Calculated properties

1. Ru2O5 [C2/c, #15], u: 3.3, j: 0.33, bands: r2scan, kelvin: 600: r²SCAN+DMFT on the frontier bands at 600 K with U = 3.3 eV and J = 0.33 eV, paramagnetic screened local moment along a single axis in paramagnetic frontier-band DMFT 2.8 μB